- amorphous InGaZnO4, Ga atom (bonded to 5 O; 2.88 Å from the defect) at interstitial H (charge -1; as a hydroxyl; nearest metals Zn at 2.5 Å, Zn at 2.6 Å, In at 2.6 Å, In at 2.8 Å and Ga at 2.9 Å): HSE06 on r2SCAN geometries (remark: such values missed their lab check; a learned potential made the glass; metals trap two of the electrons, and in HSE06 such forms are almost never as stable as charge +1; includes a lasting rearrangement of the glass) ⁷¹Ga QCC (C_Q) -26.3 MHz